Simulation summary

Compound	System	Method	Remark	Isotropic ²⁹Si hyperfine coupling a [MHz]	Axial ²⁹Si hyperfine coupling b (A∥ = a + 2b) [MHz]
Si	C interstitial next to a H interstitial, charge 0, spin 1/2, about C1 symmetry, nucleus: Si with 4 Si at 2.36 to 2.43 Å, 5.69 Å from the atom with the most spin	PBEsol on HSE06 geometries	the isotropic part lacks core polarization	-64.1	-4.18